At the r2SCAN meta-GGA level, an O atom (bonded to 3 In and 1 Ga; 3.15 Å from the defect) at an O vacancy (charge +2; the missing O was bonded to 1 In, 1 Ga and 1 Zn; nearest metals Ga at 2.2 Å, In at 2.3 Å, Zn at 2.3 Å, Zn at 2.7 Å and Zn at 3.2 Å) in a-InGaZnO4 obtained at a quenching rate of 3 K ps⁻¹ (remark: not checked against measurements; a learned potential made the glass; without the cell's charged background, about 0.2 eV higher per unit of positive charge; with the core hole its sign may differ) shows an initial-state O 1s core-level binding energy shift relative to the O average in the defect-free film of 0.55 eV and an initial-state ΔBE(O 1s) vs. the same atom without the defect of 0.14 eV.